Computed values

iodine-doped R3m InGaZnO₄ with a dopant concentration of 1.4×10²¹ cm⁻³ (2.78% of the oxygen sites), crystal with Ga and Zn in separate layers, periodic array of neutral dopants, site beside 1 Ga and 3 Zn, at the undoped r2SCAN lattice, no spin-orbit coupling by HSE06 on r2SCAN geometries (remark: not checked against measurements; the valence band edge is ill-defined) -> computed band center of the I p-derived in-gap state above the valence band edge 0.20 eV, computed iodine p gap-level bottom, from the VBM 0.07 eV, computed I p gap-level top, E − EV 0.29 eV, degree of filling of the iodine p level in the forbidden gap 100 %, I character of the I p-like in-gap state 36 %